Calculated properties

Task: estimate the GW (G0W0@LDA) result for Ca2MgS3 in P-3m1, no. 164.
Answer: calculated minimum direct band gap 5.079 eV

Task: estimate the DFT-HSE06 result for MgBeZn2S4 in P3m1, no. 156.
Answer: calculated minimum direct band gap 3.998 eV

Q: What does r2SCAN+rVV10 give for Mg2NiN2 in Fmmm, no. 69?
A: The mean atomic volume is 11 A^3/atom.

Q: What does DFT-PBEsol give for InAl3As4 in Pm?
A: The bulk elastic modulus is 68 GPa.

Q: What does PET-OMat-S (machine-learned potential) give for BeCdHgSe3 in P3m1, no. 156?
A: The formation energy per atom is -0.4 eV atom⁻¹.

Task: estimate the N12 result for Li2MgGeSe3S in P1, no. 1.
Answer: mean atomic volume 23 A^3/atom

Task: estimate the DFT (LDA) result for TaNbCu3Al3 in P4mm, no. 99.
Answer: electronic density of states near the Fermi level (within about 0.2 eV) 0.503 states/eV per atom

Q: What does TASK give for Cs2SrMgBi2 in P-4m2 (remark: doubtful)?
A: The harmonic mean of the directional hole effective masses is 1.060 m_e.

As measured, Rb2CrCl4 (I4/mmm) has an ordered moment of 3.8 μB (K2NiF4 type, for Cr, 4.3 K, neutron scattering).
Task: estimate the DFT-HSE06 result for Rb2CrCl4 (rubidium tetrachlorochromate(II)) in I4/mmm, no. 139.
Answer: largest atomic spin magnetic moment 3.631 Bohr magnetons

Task: estimate the HSE12 result for BaSrCa2Zn in P4/mmm.
Answer: calculated electronic band gap 0.0 eV

Q: What does DFT-PBEsol give for HfZr4Zn in P4/mmm, no. 123?
A: The intrinsic resistivity at 300 K is 66 μΩ cm.

Task: estimate the HSEsol result for TaPt2 in Immm, no. 71 (remark: without LO-TO splitting).
Answer: highest-frequency Γ mode without LO–TO splitting 179 cm^-1

Q: What does PET-OMat-S (machine-learned potential) give for Ti3VC3N in R3m?
A: The bulk elastic modulus is 259 GPa.

Task: estimate the DFT-HSE06 result for AuInAg2 in P4mm, no. 99 (at the lattice parameters of AuInSn2) (remark: doubtful).
Answer: average Fermi velocity 10.01 10⁵ m/s

Experimentally, unstrained AgInS2 (chalcopyrite, I-42d) has a band gap of 1.9 eV.
Q: What does DFT-HSE06 give for AgInS2 in P3m1 (on the lattice of AgInSe2)?
A: The calculated electronic band gap is 0.0 eV.

Task: estimate the PET-MAD-S 1.6 (machine-learned potential) result for ordered In0.6Al0.4P0.4Sb0.6 in R3m, no. 160.
Answer: formation energy per atom -0.3 eV atom⁻¹

Task: estimate the DFT-r2SCAN result for Mg3Pt2Au in P4/mmm, no. 123 ((110) in-plane biaxial strain of -0.75%).
Answer: unit cell dimension a 3.025 Å, unit-cell parameter c 10.48 Å, density 11.43 g cm⁻³, ⟨dNN⟩ 2.726 Å, minimum first-shell distance around Pt 2.701 Å and longest Pt bond length in the first coordination shell 3.025 Å

Task: estimate the PET-MAD-S 1.6+D3(BJ) (machine-learned potential) result for In6N5P in P31m (remark: without LO-TO splitting).
Answer: highest-frequency Γ mode without LO–TO splitting 574 cm^-1

Task: estimate the DFT-r2SCAN result for YNiAuZn in R3m (+2.25% biaxial strain in the (0001) plane) (remark: without LO-TO splitting).
Answer: highest-frequency Γ mode without LO–TO splitting 192 cm^-1

Task: estimate the HISS result for YNi4Si in Cmmm, no. 65 (remark: without LO-TO splitting).
Answer: highest-frequency Γ mode without LO–TO splitting 392 cm^-1

Task: estimate the DFT-r2SCAN result for Ag2HgSiTe4 in Pmn21, no. 31 (remark: without LO-TO splitting).
Answer: highest-frequency Γ mode without LO–TO splitting 354 cm^-1

Task: estimate the AM05 result for ordered Ba0.5Sr0.25Ca0.25 in Cmmm, no. 65.
Answer: formation energy per atom 0.0 eV atom⁻¹

Task: estimate the SCAN+rVV10 result for Fr2KYI6 in Fm-3m, no. 225.
Answer: calculated electronic band gap 3.7 eV

Q: What does MS-B86bl give for YScSi2 in Amm2, no. 38?
A: The calculated electronic band gap is 0.0 eV.

Q: What does HSE06+D3(BJ) give for HfZr2S2Se2Te2 in Cm, no. 8 ((001) in-plane biaxial strain of -1.2%)?
A: The calculated electronic band gap is 0.0 eV.

Q: What does DFT-PBEsol give for CdIn4P4S in R3m?
A: The harmonic mean of the directional hole effective masses is 0.138 m_e, the G_VRH is 29.11 GPa, the polycrystalline Young's modulus (Hill) is 76.03 GPa, the C11 is 111.7 GPa and the C12 is 45.54 GPa.

Task: estimate the MACE-MPA-0 (machine-learned potential) result for LaYNi8Ge2 in Immm, no. 71.
Answer: formation energy per atom -0.5 eV atom⁻¹

Q: What does DFT-r2SCAN give for BiYF6 in Fm-3m, no. 225?
A: The static k value is 7.

Q: What does DFT-r2SCAN give for ordered Ga1.5Al0.5AsBi in Cmm2, no. 35?
A: The minimum optical phonon frequency ω_min at the Γ point (imaginary modes negative) is 46.96 cm^-1, the average lattice thermal conductivity at room temperature is 14.00 W/m-K and the κl,avg (300 K, no isotope scattering) is 14.11 W/m-K.

Task: estimate the DFT-PBEsol result for Hf5AlC2 in P-6m2, no. 187.
Answer: intrinsic resistivity at 300 K 35 μΩ cm

Task: estimate the vdW-DF3-opt1 result for Sr2HfO4 in Pbam.
Answer: calculated electronic band gap 3.5 eV

Task: estimate the DFT-r2SCAN result for Bi2SnO5 in Cmc21, no. 36.
Answer: formation energy per atom -1.4 eV atom⁻¹